DFT results

Q: What does PBEsol+DMFT give for Nb [Im-3m] (-0.75% uniaxial strain along [001])?
A: The largest lasting moment of a d shell in the paramagnet is 0.138 μB, the largest instantaneous moment of a d shell is 1.744 μB and the mass enhancement of the quasiparticles is 1.123.

Q: What does PBEsol+DMFT give for In2Rh [Fm-3m, no. 225]?
A: The largest lasting moment of a d shell in the paramagnet is 0.040 μB, the largest instantaneous moment of a d shell is 1.105 μB and the mass enhancement of the quasiparticles is 1.054.

Q: What does PBEsol+DMFT give for Al3Ti4 [P6/mmm, no. 191] ([1-100], [0001] shear strain component = +4.5%)?
A: The largest lasting moment of a d shell in the paramagnet is 0.157 μB, the largest instantaneous moment of a d shell is 1.655 μB and the mass enhancement of the quasiparticles is 1.194.

Q: What does PBEsol+DMFT give for 1T-NbSe2 [P-3m1]?
A: The largest lasting moment of a d shell in the paramagnet is 0.179 μB, the largest instantaneous moment of a d shell is 1.714 μB and the mass enhancement of the quasiparticles is 1.139.

Q: What does PBEsol+DMFT give for Ru3Al5 [Cmm2]?
A: The largest lasting moment of a d shell in the paramagnet is 0.094 μB, the largest instantaneous moment of a d shell is 1.463 μB and the mass enhancement of the quasiparticles is 1.121.

Q: What does PBEsol+DMFT give for BiFePbSrO6 [F-43m, no. 216] (remark: not the ground state; doubtful: the result may owe much to the strain of another method's geometry)?
A: The largest lasting moment of a d shell in the paramagnet is 3.310 μB and the largest instantaneous moment of a d shell is 3.520 μB.

Task: estimate the PBEsol+DMFT result for B2 FeCo [Pm-3m, no. 221] (ε_biax = -2% in the (111) plane).
Answer: largest lasting moment of a d shell in the paramagnet 2.341 μB and largest instantaneous moment of a d shell 2.634 μB

Q: What does PBEsol+DMFT give for CoSn2 (cobalt distannide) [Fm-3m, no. 225]?
A: The largest lasting moment of a d shell in the paramagnet is 0.122 μB, the largest instantaneous moment of a d shell is 1.336 μB and the mass enhancement of the quasiparticles is 1.246.

Q: What does PBEsol+DMFT give for ordered Zr0.5Ti0.5N [Pmma, no. 51]?
A: The largest lasting moment of a d shell in the paramagnet is 0.099 μB, the largest instantaneous moment of a d shell is 1.443 μB and the mass enhancement of the quasiparticles is 1.139.

Task: estimate the PBEsol+DMFT result for Pt2TiSe5Te [Cm, no. 8].
Answer: largest lasting moment of a d shell in the paramagnet 0.080 μB and largest instantaneous moment of a d shell 1.483 μB

Q: What does PBEsol+DMFT give for Cr3N [P6322] (-4.5% biaxial strain in the (0001) plane, other dimensions held)?
A: The largest lasting moment of a d shell in the paramagnet is 0.242 μB, the largest instantaneous moment of a d shell is 1.957 μB and the mass enhancement of the quasiparticles is 1.341.

Q: What does PBEsol+DMFT give for VF2Cl2 [P2/c, no. 13] (pressurized to 6 GPa)?
A: The largest lasting moment of a d shell in the paramagnet is 1.041 μB and the largest instantaneous moment of a d shell is 1.592 μB.

Q: What does PBEsol+DMFT give for VSe (vanadium monoselenide) [P6_3/mmc, no. 194] (ε_biax = -2.4% in the (0001) plane) (remark: not the ground state)?
A: The largest lasting moment of a d shell in the paramagnet is 2.935 μB and the largest instantaneous moment of a d shell is 3.091 μB.

Q: What does PBEsol+DMFT give for NiCuBa2O4 [C2/m, no. 12] (ε_biax = -2% in the (001) plane)?
A: The largest lasting moment of a d shell in the paramagnet is 0.805 μB and the largest instantaneous moment of a d shell is 0.933 μB.

Task: estimate the PBEsol+DMFT result for Cu3CoTi4 [P4mm, no. 99].
Answer: largest lasting moment of a d shell in the paramagnet 0.350 μB, largest instantaneous moment of a d shell 1.673 μB and mass enhancement of the quasiparticles 1.286

Task: estimate the PBEsol+DMFT result for Cu2V [Cmcm, no. 63] (lattice parameters set to VAu2 values).
Answer: largest lasting moment of a d shell in the paramagnet 2.967 μB and largest instantaneous moment of a d shell 3.248 μB